TiTa2Ru4Al (1 1 0) (P4/mmm), 4.4 Å slab by HSEsol (remark: doubtful: it includes the strain energy of another functional's geometry) => surface formation energy 2.77 J/m^2
Ge3Si (0 0 1) (P2_1/m), 13.0 Å film with H-terminated surfaces by DFT (PBEsol) => conduction band minimum below the vacuum level 3.89 eV
La9Ru4In5 (I4/mmm), neutral Ru_i center, 36-atom cell, μi = μi(pure element) by DFT (PBEsol) => formation energy 0.80 eV
K3AuSn4 (Pmmn), neutral V_Sn center (site 2 of 2), 32-atom simulation cell by r2SCAN meta-GGA => average outward displacement of the defect's nearest neighbors 0.000 Å, largest host-atom relaxation distance 0.416 Å
Y5Bi4Se (1 1 0) (I4/m), 20.6 Å slab by DFT-LDA => DOS near EF (about ±0.2 eV) 0.291 states/eV per atom
MgPb3SnS5 (R3m) by TASK => electron effective mass m* 0.30 m₀
Mo2GaC MAX phase (P63/mmc), Hf substituting for Mo, 1 in 16 by r2SCAN+SOC => DOS near EF (about ±0.4 eV) 0.556 states/eV per atom
La6In2Sb, (10-10) film, about 8 Å thick (on the ordered crystal's own axes), with Ga for the outermost In by PBEsol+SOC (remark: doubtful) => DOS near EF (about ±0.2 eV) 1.519 states/eV per atom
BaLaNO (1 0 0) (Pca2_1), 11.1 Å slab by HSE06 hybrid DFT => surface formation energy 0.62 J/m^2
PdSeO3, neutral Pd_Se center in a sheet, 40-atom simulation cell by HSE06 hybrid DFT (remark: doubtful) => conduction band minimum below the vacuum level 4.67 eV
TaNi2P2, slab cut parallel to the (11-20) plane, roughly 15 angstroms thick, using the ordered phase's crystallographic axes, outermost nickel atoms replaced by cobalt by DFT (PBEsol) => average nearest-neighbor distance 2.221 Å, thickness between the outermost atoms 13.01 Å, distance from a substituted site to the nearest host atom in the film 2.109 Å
LiPoO2Br (0 1 0) (P2_1/m), 8.2 Å slab by HSEsol => calculated E_gap 3.81 eV